First-principles data

formula; symmetry; case; method; remark; result
tetragonal ordered CuIn0.5Ga0.5Se2; I-42m; -; PBEsol; -; "lowest optical phonon at the zone centre (negative if imaginary) 54.59 cm⁻¹; mean lattice thermal conductivity at 300 K 7.549 W/(m K); lattice thermal conductivity along the c axis at 300 K 7.125 W/(m K); mean lattice thermal conductivity at 300 K with a single isotope of each element 7.625 W/(m K)"
Cu3Au-type Pt3Cd; -; lattice parameters set to Pt3Ag values; HSE06; doubtful: differences from other cells or methods may come from unequal k-meshes, smearings or other settings; lowest optical phonon at the zone centre (negative if imaginary) 122.4 cm⁻¹